First-principles data

Q: What does HSE03 give for Ge₂N₂O in Cmc2₁ (+1% biaxial strain in the (001) plane)?
A: The calculated bandgap is 3.60 eV.

Q: What does PET-OMat-S (machine-learned potential) give for RuCoNiGe₆ (ruthenium cobalt nickel germanide) in Imm2?
A: The volume is 16.0 Å³ per atom.

Task: estimate the GGA-PBEsol result for Ba₂YInSe₅ (barium yttrium indium selenide) in Cmc2₁ (+3% biaxial strain in the (001) plane).
Answer: directionally averaged hole effective mass (harmonic mean) 0.474 mₑ, E(ε) − E(0) 9.411 meV/atom and average of the two in-plane principal stresses (tension taken as positive) 1.751 GPa

Q: What does GGA-PBE give for ordered Ge₀.₂₅Si₀.₇₅O₂ in C2/m (-2.4% biaxial strain in the (001) plane)?
A: The volume is 8.3 Å³ per atom.

Q: What does LDA give for intermetallic MnCo₂Pt in Pmm2?
A: The magnetic moment is 1.50 Bohr magnetons per atom.

Q: What does vdW-DF-cx give for BaCaTi2O6 in Fm-3m (-1.5% biaxial strain in the (111) plane) (remark: doubtful: the result may have an error that comes from the set-up or the analysis)?
A: The electron effective mass is 0.55 mₑ.

Q: What does PBE+U give for intermetallic Gd₂NiGa₁₀ in I4/mmm?
A: The maximum spin magnetic moment on a single atom is 6.930 μB.

Q: What does LDA give for ZrSn₃Se₅Te₃ in P3m1 (remark: doubtful: the average over energy may be far from the value at the Fermi level itself, and can even change the other way)?
A: The density of states within about 0.4 eV of the Fermi energy is 0.368 states/eV per atom.